Computed values

PET-OMat-S (machine-learned potential) gives MgZn$_2$CdTe$_4$ (Pm, no. 6) a polycrystalline shear modulus in the Voigt-Reuss-Hill approximation of 16.07 GPa, an E$_{Hill}$ of 42.11 GPa, a highest Gamma-point phonon wavenumber of the calculated cell of 255.0 cm-1, an enthalpy of mixing ΔH$_{mix}$ from the Amm2 end members MgZn$_3$Te$_4$ and MgCd$_3$Te$_4$ of 8.221 meV per atom, a ν (Hill average) of 0.310 and a longitudinal sound velocity v$_l$ (polycrystalline) of 3.427 km s⁻¹.
PET-OMat-S+D3(BJ) (machine-learned potential) predicts that In4PSb3 (P-4m2) has a polycrystalline shear modulus in the Voigt-Reuss-Hill approximation of 20.07 GPa, an E$_{Hill}$ of 52.36 GPa, a second-order elastic constant C$_{11}$ of 77.52 GPa, a second-order elastic constant C$_{12}$ of 22.02 GPa, a second-order elastic constant C$_{13}$ of 35.36 GPa and a second-order elastic constant C$_{33}$ of 61.07 GPa.
r²SCAN predicts that Pb3Zn2SeSTe3 (Cm) has a polycrystalline shear modulus in the Voigt-Reuss-Hill approximation of 10.91 GPa, an E$_{Hill}$ of 28.35 GPa, a highest Gamma-point phonon wavenumber of the calculated cell of 328.0 cm-1, an enthalpy of mixing ΔH$_{mix}$ from the Cm end members Pb$_3$Zn$_2$S$_2$Te$_3$ and Pb$_3$Zn$_2$Se$_2$Te$_3$ of -3.019 meV per atom, a ν (Hill average) of 0.300 and a longitudinal sound velocity v$_l$ (polycrystalline) of 2.435 km s⁻¹.
GGA-PBEsol gives CaAg$_2$GeS$_4$ (I222, no. 23) a polycrystalline shear modulus in the Voigt-Reuss-Hill approximation of 12.23 GPa, an E$_{Hill}$ of 33.87 GPa, a ν (Hill average) of 0.384, a longitudinal sound velocity v$_l$ (polycrystalline) of 3.792 km s⁻¹, a transverse wave speed c$_T$ in a polycrystalline solid of 1.645 km s⁻¹ and a Debye temperature (elastic) of 200.6 K.
EAM (force field) gives Mg$_3$Pd$_6$AgAu$_2$ (C2/m, no. 12) a polycrystalline shear modulus in the Voigt-Reuss-Hill approximation of 30.62 GPa, an E$_{Hill}$ of 84.85 GPa, a highest Gamma-point phonon wavenumber of the calculated cell of 332.5 cm-1, a ν (Hill average) of 0.385, a longitudinal sound velocity v$_l$ (polycrystalline) of 4.029 km s⁻¹ and a transverse wave speed c$_T$ in a polycrystalline solid of 1.740 km s⁻¹.
GGA-PBEsol gives Rb2BaThSe4 (P2/m) a polycrystalline shear modulus in the Voigt-Reuss-Hill approximation of 17.35 GPa, an E$_{Hill}$ of 43.84 GPa, a ν (Hill average) of 0.264, a longitudinal sound velocity v$_l$ (polycrystalline) of 3.242 km s⁻¹ and a transverse wave speed c$_T$ in a polycrystalline solid of 1.836 km s⁻¹.
PET-OMat-S (machine-learned potential) gives Mg2Zn5S5Te2 (R3m) a polycrystalline shear modulus in the Voigt-Reuss-Hill approximation of 23.67 GPa, an E$_{Hill}$ of 61.93 GPa, a second-order elastic constant C$_{11}$ of 86.32 GPa, a second-order elastic constant C$_{12}$ of 39.81 GPa, a second-order elastic constant C$_{13}$ of 33.07 GPa and a second-order elastic constant C$_{33}$ of 99.43 GPa.
PET-MAD-S 1.6 (machine-learned potential) predicts that CsAuZnTe$_2$ (Cmme, no. 67) has a polycrystalline shear modulus in the Voigt-Reuss-Hill approximation of 7.70 GPa, an E$_{Hill}$ of 20.32 GPa, a highest Gamma-point phonon wavenumber of the calculated cell of 185.4 cm-1, a ν (Hill average) of 0.319, a longitudinal sound velocity v$_l$ (polycrystalline) of 2.163 km s⁻¹ and a transverse wave speed c$_T$ in a polycrystalline solid of 1.114 km s⁻¹.
PET-OMAD-S (machine-learned potential) gives Au2In3Ag (R3m) a polycrystalline shear modulus in the Voigt-Reuss-Hill approximation of 7.95 GPa, an E$_{Hill}$ of 23.01 GPa, a second-order elastic constant C$_{11}$ of 88.69 GPa, a second-order elastic constant C$_{12}$ of 67.90 GPa, a second-order elastic constant C$_{13}$ of 64.84 GPa and a second-order elastic constant C$_{33}$ of 89.08 GPa.
MACE-MPA-0 (machine-learned potential) gives Y$_3$LuCo$_4$C$_4$ (I$\bar{4}$2m, no. 121) a polycrystalline shear modulus in the Voigt-Reuss-Hill approximation of 62.17 GPa, an E$_{Hill}$ of 163.8 GPa, a highest Gamma-point phonon wavenumber of the calculated cell of 918.1 cm-1, an enthalpy of mixing ΔH$_{mix}$ from the P42/mmc end members YCoC and LuCoC of 2.065 meV per atom, a ν (Hill average) of 0.317 and a longitudinal sound velocity v$_l$ (polycrystalline) of 5.880 km s⁻¹.
GGA-PBEsol predicts that Mg3AsClI2 (Pm, no. 6) has a polycrystalline shear modulus in the Voigt-Reuss-Hill approximation of 7.00 GPa, an E$_{Hill}$ of 18.90 GPa, a highest Gamma-point phonon wavenumber of the calculated cell of 344.5 cm-1, a ν (Hill average) of 0.350, a longitudinal sound velocity v$_l$ (polycrystalline) of 3.074 km s⁻¹ and a transverse wave speed c$_T$ in a polycrystalline solid of 1.477 km s⁻¹.
PET-OMat-S (machine-learned potential) predicts that Ti$_3$ReCo$_2$ (P4/mmm, no. 123) has a polycrystalline shear modulus in the Voigt-Reuss-Hill approximation of 72.25 GPa, an E$_{Hill}$ of 190.3 GPa, a second-order elastic constant C$_{11}$ of 285.8 GPa, a second-order elastic constant C$_{12}$ of 140.2 GPa, a second-order elastic constant C$_{13}$ of 107.2 GPa and a second-order elastic constant C$_{33}$ of 280.1 GPa.